DFT results

* hexagonal AgCuLa<sub>2</sub>Si<sub>2</sub> (space group P-6m2): r2SCAN meta-GGA Fermi-level DOS projected onto La 5d orbitals (per eV per La atom) 0.51, Fermi-level DOS projected onto La 4f orbitals (per eV per La atom) 0.026, Fermi-level DOS projected onto Cu 3d orbitals (per eV per Cu atom) 0.053, Fermi-level DOS projected onto Ag 4d orbitals (per eV per Ag atom) 0.041, Fermi-level DOS projected onto Si 3p orbitals (per eV per Si atom) 0.12
* monoclinic Pt<sub>6</sub>Pd<sub>2</sub>Rh (space group C2/m): r2SCAN meta-GGA CIE L* 91, a* coordinate in CIELAB color space 1, b* coordinate in CIELAB colour space 3, C* value in CIELAB color space 3